First-principles data

r2SCAN+rVV10 run on α-cristobalite SiO2(101) with 4.9 single silanols per nm², reaction O-TaCl4* + H2 → O-TaHCl3* + HCl (co-reactant's ligand exchange; following O-H* + TaCl5 → O-TaCl4* + HCl; the grafted Ta is bonded to one O and one OH of the surface), 1.63 nm² cell finished: H-Cl distance at the transition state (a bond that the reaction forms) = 1.37 Å, Ta-H distance at the transition state (a bond that the reaction forms) = 1.81 Å, H-H distance at the transition state (a bond that the reaction breaks) = 1.28 Å, Ta-Cl distance at the transition state (a bond that the reaction breaks) = 2.99 Å
DFT (PBEsol) run on single Hf atom adsorbed at an A-type, square-microfaceted step of Ti(0001) (remark: the same calculation in r2SCAN+rVV10 missed its lab check on metal adatoms) finished: adsorption energy at the step's foot, from the free atom (negative if bound) = -6.669 eV
r2SCAN+rVV10 run on GeO₂ (amorphous), reaction Ge-O + NH3 → Ge-NH2 + H-O of one molecule with one Ge-O bond, reactant complex, one 1.76 Å Ge–O bond chosen for a low-energy product, attacked Ge bonded to 4 O, leaving O bonded to 2 Ge at 142° to the reacting bond (remark: a learned potential made the glass) finished: Bader charge of the attacked Ge = 2.51 e, Bader charge of the leaving O = -1.26 e, Bader charge of the molecule's N = -1.30 e, Bader charge of the transferred H = 0.48 e
HSE06 hybrid DFT run on ferroelectric orthorhombic HfO₂, N-N pair (N_O–N_O), lowest-energy configuration for each charge state (remark: the spin is unsure; its two charges lie on unlike sites or axes; not checked against measurements) finished: transition level above valence band (+3/+2) = 1.95 eV, pressure coefficient of the transition level's height above the valence band (+3/+2) = -27 meV/GPa, pressure coefficient of the transition level's depth below the conduction band (+3/+2) = 36 meV/GPa
HSE06-D3//r2SCAN+rVV10 run on CO adsorbed on Si(111)-(1×1)-F with monolayer F termination of the top Si atoms, undissociated, 0.87 molecules/nm² (remark: not checked against measurements; an idealized termination) finished: adsorption energy (negative if bound) = -0.10 eV
r2SCAN+rVV10//rev-vdW-DF2 run on reaction dmap* → CH3CHCH2N(CH3)CH3* + O* on Al/Cu-terminated θ-CuAl2(101), dmap: 1-dimethylamino-2-propoxide (remark: the same calculation in rev-vdW-DF2 missed its lab check; the barrier may be too low, as DFT didn't follow the whole path) finished: activation barrier from the adsorbed reactant = 0.94 eV
rev-vdW-DF2//r2SCAN+rVV10 run on otherwise clean Si0.5Ge0.5(001)-2×1, strained to the lattice of Si (−2.0%), reaction SnH3* → SnH2* + H* (decomposition of an adsorbed fragment; the group's H moves to a surface Si atom that is three or more bonds from its site, and its Sn atom bonds to a surface Si atom that is two bonds from its site) at the two atoms of one dimer (Si-SnH3 and Si-H), 2.36 nm² cell (remark: r2SCAN+rVV10 missed its lab check on barriers; a state with two lone dangling bonds may have a lower, spin-polarized form; one random arrangement of the alloy) finished: activation barrier = 0.27 eV, reverse barrier = 1.05 eV
r2SCAN meta-GGA run on InN (P63mc) with C on 1.39% of the In sites (4.5×10²⁰ cm⁻³), periodic array of neutral dopants, at the undoped r2SCAN lattice, site symmetry m, no spin-orbit coupling (remark: not checked against measurements) finished: Fermi level above the conduction band edge (undoped host with as many electrons in rigid bands) = 1.253 eV, density of states at the Fermi level (undoped host with as many electrons in rigid bands) = 1.1e+21 per eV per cm³
scalar-relativistic r2SCAN run on an isolated pair of neutral La and Pb atoms, lowest electronic state found finished: highest occupied orbital energy (0.4 Å apart) = -2.68 eV, highest occupied orbital energy (0.45 Å apart) = -2.62 eV, highest occupied orbital energy (0.5 Å apart) = -2.36 eV, highest occupied orbital energy (0.6 Å apart) = -2.72 eV, highest occupied orbital energy (0.7 Å apart) = -3.28 eV, highest occupied orbital energy (0.8 Å apart) = -3.39 eV
G0W0@r2SCAN + r2SCAN relaxation energies run on Si₂CN₄ (space group Aea2), interstitial Ni (Niᵢ) (remark: a lower state may be missing; less sure for a partly filled d or f shell; a charge may not be stable; the host's gap may be too narrow; not converged with the cell's size; not checked against measurements) finished: transition level above valence band (0/-1) = 4.60 eV, transition level above valence band (-1/-2) = 4.75 eV
DFT (PBEsol) run on copper iodide (CuI) (space group F4̄3m), [100] tensile deformation with full transverse and shear relaxation (remark: not checked against measurements; in r2SCAN an instability sets in before the peak) finished: engineering tensile strain at the peak stress = 60 %
r2SCAN meta-GGA run on Ge-doped AlSb (F-43m, 6.25% of Al sites substituted, 1.1×10²¹ cm⁻³), neutral dopants in a periodic supercell, lattice constants fixed at the undoped r2SCAN+rVV10 values, without SOC (remark: not checked against measurements) finished: calculated mean energy of the minority-spin impurity band in the gap (above the valence band edge) = 1.23 eV, calculated bottom of the minority-spin impurity band in the gap (above the valence band edge) = 0.78 eV, calculated top of the minority-spin impurity band in the gap (above the valence band edge) = 1.37 eV, filling of the minority-spin impurity band in the gap = 25 %, share on Ge of the minority-spin impurity band in the gap = 20 %, share on Ge's neighbors of the minority-spin impurity band in the gap = 48 %